Calculated properties

Sc2Ga2Sn (space group P4/mbm) was studied in r2SCAN, where its reflectance at 450 nm equals 55 %, its reflectance at 550 nm equals 57 %, its reflectance at 633 nm equals 54 % and its reflectance at 650 nm equals 53 %.
BaIrAuSb2 (space group P4/nmm) was studied in r2SCAN+rVV10, where its reflectance at 450 nm equals 40 %, its reflectance at 550 nm equals 43 %, its reflectance at 633 nm equals 45 % and its reflectance at 650 nm equals 46 %.